Ta2Mn2IrRh3 [Fmmm, No. 69] | DFT (PBEsol) | mixing energy relative to TaMnIr2 and TaMnRh2 in the P4/mmm structure -3.452 meV/atom | Poisson's ratio (Hill) 0.278 | longitudinal sound velocity v_l (polycrystalline) 5.442 km s⁻¹ | aggregate shear-wave velocity V_S 3.020 km s⁻¹ | elastic-constant Debye temperature T_D 416.0 K